Computed values

CrFe5Ir2N2 (I4/mmm) | DFT-HSE06 (remark: doubtful) | calculated bandgap energy: 0.00 eV
BaSrZnAsSb (Pm, #6) | GW (G₀W₀@r2SCAN) | calculated bandgap energy: 1.01 eV